First-principles data

Sc2MnCo4Al (R-3m) was studied in r2SCAN meta-GGA, where its largest atomic magnetic moment equals 3.48 μB, its saturation magnetization equals 0.00 T, its unsigned degree of spin polarisation at E$_F$ equals 0.0 % and its energy by which FM order is favored over the best competing order equals -31.2 meV per magnetic atom.
monoclinic potassium copper iron selenide (KCuFe$_2$Se$_4$) (P2) was studied in r2SCAN meta-GGA, where its largest atomic magnetic moment equals 3.32 μB, its saturation magnetization equals 0.00 T and its energy by which FM order is favored over the best competing order equals -390 meV per magnetic atom.
tetragonal magnesium manganese telluride (Mg$_3$MnTe$_4$) (P-4m2) was studied in r2SCAN+rVV10, where its largest atomic magnetic moment equals 4.37 μB, its saturation magnetization equals 0.00 T and its energy by which FM order is favored over the best competing order equals -53 meV per magnetic atom.
In experiments on FeF3 (Fd-3m), the ordered moment is 3.32 μB (pyrochlore, for Fe, neutron diffraction). In experiments on FeF3 (R-3c), the saturation magnetisation is 0.004 T (300 K). Within r2SCAN+U, FeF3 (Fd-3m) is found to have a largest atomic magnetic moment of 4.10 μB, a saturation magnetization of 0.00 T and an energy by which FM order is favored over the best competing order of -83.5 meV per magnetic atom.
cubic intermetallic Au$_2$MnSn (Fm-3m) was studied in GGA-PBE, where its largest atomic magnetic moment equals 4.06 μB, its saturation magnetization equals 0.64 T, its unsigned degree of spin polarisation at E$_F$ equals 43 % and its energy by which FM order is favored over the best competing order equals 58 meV per magnetic atom.
Within r2SCAN meta-GGA, hexagonal chromium beryllium silicide (Cr$_2$Be$_3$Si) (P6$_3$/mmc) is found to have a largest atomic magnetic moment of 2.21 μB, a saturation magnetization of 0.00 T, an unsigned degree of spin polarisation at E$_F$ of 0.0 % and an energy by which FM order is favored over the best competing order of -69 meV per magnetic atom.
K2CrCl4 (Cmce) was studied in r2SCAN+U+rVV10 (remark: the magnetic order is undecided), where its largest atomic magnetic moment equals 3.45 μB, its saturation magnetization equals 0.25 T and its energy by which FM order is favored over the best competing order equals 0.0 meV per magnetic atom.
Experimentally, CoO (NaCl type, Fm-3m) has an ordered moment of 3.8 μB (for Co, extrapolated to 0 K). zinc-blende CoO (F-43m) was studied in r2SCAN+U, where its largest atomic magnetic moment equals 2.44 μB, its saturation magnetization equals 0.00 T and its energy by which FM order is favored over the best competing order equals -90 meV per magnetic atom.
Within r2SCAN meta-GGA, trigonal intermetallic Hf$_3$Co$_2$CuSn$_3$ (P3m1) is found to have a largest atomic magnetic moment of 0.72 μB, a saturation magnetization of 0.05 T, an unsigned degree of spin polarisation at E$_F$ of 62 % and an energy by which FM order is favored over the best competing order of 10.3 meV per magnetic atom.
monoclinic vanadium molybdenum chloride (V$_2$MoCl$_7$) (Cc) was studied in r2SCAN+U+rVV10, where its largest atomic magnetic moment equals 2.42 μB, its saturation magnetization equals 0.00 T and its energy by which FM order is favored over the best competing order equals -42 meV per magnetic atom.
Within r2SCAN+rVV10, trigonal bismuth manganese oxide (Bi$_2$MnO$_6$) (P-31m) is found to have a largest atomic magnetic moment of 2.77 μB, a saturation magnetization of 0.00 T, an unsigned degree of spin polarisation at E$_F$ of 0.0 % and an energy by which FM order is favored over the best competing order of -49 meV per magnetic atom.
trigonal ordered MnSe$_{0.25}$S$_{0.75}$ (P3m1) was studied in r2SCAN meta-GGA, where its largest atomic magnetic moment equals 4.17 μB, its saturation magnetization equals 0.00 T and its energy by which FM order is favored over the best competing order equals -161 meV per magnetic atom.